[binary-encounter-Bethe (BEB) theory on Hartree-Fock orbitals with an ωB97M-V threshold] gaseous Ge(CH2SiMe3)Cl3, name: trichloro(trimethylsilylmethyl)germane (remark: this method missed its lab check): peak total electron-impact ionization cross section = 25.5 Å²
[binary-encounter-Bethe (BEB) theory on Hartree-Fock orbitals with an ωB97M-V threshold] gaseous TeCl3, name: tellurium trichloride (remark: this method missed its lab check): peak total electron-impact ionization cross section = 13.6 Å²
[binary-encounter-Bethe (BEB) theory on G0W0 levels//ωB97X-D3(BJ)] gaseous Co(CF3)(CO)3, name: tricarbonyl(trifluoromethyl)cobalt (remark: not checked against measurements; a ground state's spin is unsure): peak total electron-impact ionization cross section = 17.9 Å², electron energy at the peak of the ionization cross section = 108 eV
[binary-encounter-Bethe (BEB) theory on G0W0 levels//ωB97X-D3(BJ)] gaseous PtO(OH), name: hydroxooxoplatinum (remark: not checked against measurements): peak total electron-impact ionization cross section = 9.43 Å², electron energy at the peak of the ionization cross section = 86 eV
[binary-encounter-Bethe (BEB) theory on G0W0 levels//ωB97X-D3(BJ)] gaseous Ni(CO)(PF3), name: carbonyl(trifluorophosphine)nickel (remark: not checked against measurements): peak total electron-impact ionization cross section = 13.8 Å², electron energy at the peak of the ionization cross section = 110 eV
[binary-encounter-Bethe (BEB) theory on Hartree-Fock orbitals with an ωB97M-V threshold] gaseous Hf(NMe2)3(OSiH3), name: tris(dimethylamido)(siloxo)hafnium (remark: not checked against measurements): peak total electron-impact ionization cross section = 32.6 Å², electron energy at the peak of the ionization cross section = 76 eV
[binary-encounter-Bethe (BEB) theory on G0W0 levels//ωB97X-D3(BJ)] gaseous SiCl3(OSiH3), name: trichloro(siloxy)silane (remark: this method missed its lab check): peak total electron-impact ionization cross section = 17.8 Å²
[binary-encounter-Bethe (BEB) theory on G0W0 levels//ωB97X-D3(BJ)] gaseous Zr(NMe2)3(SMe), name: tris(dimethylamido)(methanethiolato)zirconium (remark: not checked against measurements): peak total electron-impact ionization cross section = 39.4 Å², electron energy at the peak of the ionization cross section = 70 eV
[binary-encounter-Bethe (BEB) theory on G0W0 levels//ωB97X-D3(BJ)] gaseous AlEt, name: ethylaluminium (remark: this method missed its lab check): peak total electron-impact ionization cross section = 10.3 Å²
[binary-encounter-Bethe (BEB) theory on Hartree-Fock orbitals with an ωB97M-V threshold] gaseous Ga(acac), name: (acetylacetonato)gallium (remark: this method missed its lab check): peak total electron-impact ionization cross section = 16.4 Å²
[binary-encounter-Bethe (BEB) theory on G0W0 levels//ωB97X-D3(BJ)] gaseous IrF3, name: iridium trifluoride (remark: not checked against measurements): peak total electron-impact ionization cross section = 9.10 Å², electron energy at the peak of the ionization cross section = 102 eV
[binary-encounter-Bethe (BEB) theory on G0W0 levels//ωB97X-D3(BJ)] gaseous SeH(CF3), name: hydrido(trifluoromethyl)selenium (remark: this method missed its lab check): peak total electron-impact ionization cross section = 9.00 Å²
[binary-encounter-Bethe (BEB) theory on G0W0 levels//ωB97X-D3(BJ)] gaseous TaCl5(NCMe), name: (acetonitrile)pentachlorotantalum (remark: not checked against measurements): peak total electron-impact ionization cross section = 28.9 Å², electron energy at the peak of the ionization cross section = 69 eV
[binary-encounter-Bethe (BEB) theory on Hartree-Fock orbitals with an ωB97M-V threshold] gaseous TiH(vinyl)3, name: hydridotrivinyltitanium (remark: not checked against measurements): peak total electron-impact ionization cross section = 18.8 Å², electron energy at the peak of the ionization cross section = 72 eV
[binary-encounter-Bethe (BEB) theory on Hartree-Fock orbitals with an ωB97M-V threshold] gaseous S(OH), name: hydroxosulfur (remark: this method missed its lab check): peak total electron-impact ionization cross section = 5.11 Å²
[binary-encounter-Bethe (BEB) theory on G0W0 levels//ωB97X-D3(BJ)] gaseous MgBr, name: magnesium monobromide (remark: this method missed its lab check): peak total electron-impact ionization cross section = 8.31 Å²